First-principles data

transition-state theory on r²SCAN+rVV10 (no better than guessing on published processes) run on bare Ru(0001) vs. a-SiO2 (4.1 OH/nm²), initial uptake of tricarbonyl(trimethylenemethane)ruthenium after the inhibitor iodoethane (100 Pa; a layer with a one-molecule gap in each cell wherever it stays), precursor at 10 Pa (remark: this method missed its lab check on sticking probabilities; first steps on ideal surfaces, not a film's selectivity; one patch of a glass that a learned potential made; the limits are for a further step that takes 1 s or no time; the reference surface relaxed to a lower form; the slab has a lower form; this approach missed its lab check on selectivity; uptake on Ru(0001) may be too high) finished: lower bound on the base-10 logarithm of the uptake rate on Ru(0001) relative to SiO2 at 250 °C = 7.3, lower bound on the base-10 logarithm of the uptake rate on Ru(0001) relative to SiO2 at 350 °C = 7.0, upper estimate of log10 of the uptake rate on Ru(0001) relative to SiO2 at 250 °C = 8.8, upper estimate of log10 of the uptake rate on Ru(0001) relative to SiO2 at 350 °C = 10.3